Computed values

compound & symmetry & system & measured & theory & remark & result \\
\hline
RuCo2Al3 & P4/mmm & (110) surface, 4.1 Å film & - & HSE12 & - & calculated band gap 0.0 eV \\
Sn2Te2Se & - & P_Se defect in a sheet, 1 in 7 & - & DFT-PBEsol & doubtful & substitution energy 0.8 eV \\
Ti4GaSn & P-6m2 & - & - & HISS & - & density of states within about 0.4 eV of the Fermi level 0.449 states/eV per atom \\
monoclinic AgSbS2 & P2/c & - & AgSbS2 (phase not stated): formation enthalpy -103 kJ/mol (298 K, EMF) & DFT (LDA) & doubtful: it includes the strain energy of another functional's geometry & energy of formation -0.2 eV/atom \\
orthorhombic CuSbSnS4 & Imma & neutral S_i defect, 28-atom cell & - & rMS-RPBEl & - & density of states within about 0.4 eV of the Fermi level 0.127 states/eV per atom \\
MgSc2In & Fm-3m & Zn substituting for Mg, 1 in 8 & - & DFT-PBEsol & - & density of states within about 0.4 eV of the Fermi level 0.777 states/eV per atom \\
Mg2Cd3SSe4 & Imm2 & As substituting for Se (next to 1 Cd and 3 Mg), 1 in 12 & - & PBEsol+D3(BJ) & - & net spin moment of the cell 0.999 μB; largest spin moment on one atom 0.274 μB \\
hexagonal Zr3PdAu2Zn3 & P-62m & (10-10) facet, 12.9 Å film & - & MACE-MPA-0 (machine-learned potential) & - & surface energy 1.6 J/m2 \\
monoclinic Ca6SeTe5 & C2/m & (010) facet, 6.6 Å film & - & DFT-PBEsol & - & electron affinity 3.1 eV \\
rhombohedral RuGaF6 & R-3 & - & - & HLE16 & doubtful & calculated widest gap near the Fermi level 0.674 eV \\
MnP-type NiSi & Pnma & (001) surface, 5.5 Å film & NiSi (Pnma): work function 4.7 eV & DFT (r2SCAN) & - & work function 4.3 eV \\
Ge4SSe3 & - & 2D sheet & - & HSEsol & - & electron affinity 3.3 eV \\
tetragonal RuRh2Pt & P4mm & - & - & TM & doubtful: it includes the strain energy of another functional's geometry & energy of formation 0.0 eV/atom \\
α-HGaO2 & Pnma & (010) surface, 7.4 Å film & - & rev-vdW-DF2 & doubtful: it includes the strain energy of another functional's geometry & surface energy 1.4 J/m2 \\
hexagonal Ti6TaAlC4 & P-6m2 & neutral v_C defect (site 2 of 2), 48-atom cell, from the pure elements & - & DFT (r2SCAN) & - & defect formation energy 2.3 eV \\
monoclinic BaSr3SnS5 & Cm & - & - & DFT (LDA) & - & volume 26 Å³/atom \\
rhombohedral InGaO2 & R-3m & (11-20) facet, 7.5 Å film & - & DFT-PBEsol & - & calculated band gap 0.0 eV \\
NpO2F2 & R-3m & sheet, 3 layers & - & HISS & - & calculated band gap 5.4 eV \\
tetragonal SrTa2O6 & P4/mmm & Hf_Ta defect, 1 in 8 & - & SevenNet-0 (machine-learned potential) & - & substitution energy 0.0 eV \\
orthorhombic La2GaTe & Cmcm & (001) facet, 4.4 Å film & - & SevenNet-l3i5 (machine-learned potential) & - & surface energy 0.5 J/m2 \\
GdTaO4 & P2/c & Co substituting for Ta, 1 in 4 & - & DFT (r2SCAN) & - & net spin moment of the cell 30 μB; largest spin moment on one atom 6.752 μB \\
trigonal RbScS2O8 & P-3 & neutral H_i defect, 36-atom cell & - & DFT (r2SCAN) & doubtful: two programs disagree under PBEsol & largest spin moment on one atom 0.850 μB \\
tetragonal Sc4CoAl3 & P4/mmm & Ru_Co defect, 1 in 4 & - & DFT-PBEsol & - & density of states within about 0.4 eV of the Fermi level 0.505 states/eV per atom; spin polarisation near the Fermi level 4.94 %; net spin moment of the cell 1.567 μB; largest spin moment on one atom 0.706 μB \\
rhombohedral Cd3In2O6 & R3m & P_O defect (site 3 of 6), 5.56% P & - & DFT (r2SCAN) & - & net spin moment of the cell 1 μB; largest spin moment on one atom 0.372 μB \\